Q: What does DFT (LDA) give for the point defect Ga_Ti in TiSnS4 in C2/m (16.7% Ga-doped) (remark: doubtful)?
A: The average DOS within approximately ±0.4 eV of the Fermi level is 0.243 states/eV per atom.